First-principles data

Q: What does DFT-HSE06 give for Sn2Sb2Te5 (Cm)?
A: The heat of formation is -0.15 eV per atom.

Task: estimate the r2SCAN+D4 result for In5P2As3 (I-4m2).
Answer: mean atomic volume 27.1 A^3/atom